DFT results

Task: estimate the r2SCAN shifted to the HSE06 gap with spin–orbit coupling result for orthorhombic BiClO2Sr (Cmcm, #63).
Answer: static index of refraction (electronic only) 2.00, ε∞ 3.99, index of refraction at 589 nm 2.05, birefringence in the long-wavelength limit 0.135, optical anisotropy Δn (589 nm) 0.153 and Abbe coefficient 25

Q: What does DFT (r2SCAN) give for tetragonal IrRh3Sb4Sr2 (P-4m2, #115)?
A: The occupation n_5p per Sb atom is 3.5 and the antimony 5p band centre (filled states only, Fermi level at zero) is -3.87 eV.